Computed values

| Compound | Case | Method | Remark | Harmonic wavenumber [cm-1] |
|---|---|---|---|---|
| α-cristobalite SiO2(101) surface with 4.9 single silanol groups per nm² | band of the torsion of SeH bonded to Hf (one mode per cell) at the reacting site after the step O-HfCl3* + H2Se → O-HfCl2(SeH)* + HCl (earlier: HfCl4 binds at O-H and loses Cl as HCl), in-plane cell area of 1.6 nm² | r2SCAN+rVV10 | such values missed their lab check in r2SCAN+rVV10; the product may have lower forms; less sure, as it couples to atoms that were held | 311 |